According to transition-state theory on rev-vdW-DF2//r2SCAN+rVV10 (no better than guessing on published processes), the initial uptake of tetrakis(tert-butoxo)hafnium with no inhibitor on bare Cu(111) versus 4H-SiC(0001), with one OH on each top Si atom (precursor at 10 Pa) (remark: this method missed its lab check on sticking probabilities; first steps on ideal surfaces, not a film's selectivity; the limits are for a further step that takes 1 s or no time; this approach missed its lab check on selectivity) has a lower limit of log10 of the uptake rate on Cu(111) over that on hydroxylated SiC (250 °C) of 3.1, a lower limit of log10 of the uptake rate on Cu(111) over that on hydroxylated SiC (350 °C) of 1.2, a upper limit of log10 of the uptake rate on Cu(111) over that on hydroxylated SiC (250 °C) of 6.0 and a upper limit of log10 of the uptake rate on Cu(111) over that on hydroxylated SiC (350 °C) of 5.5.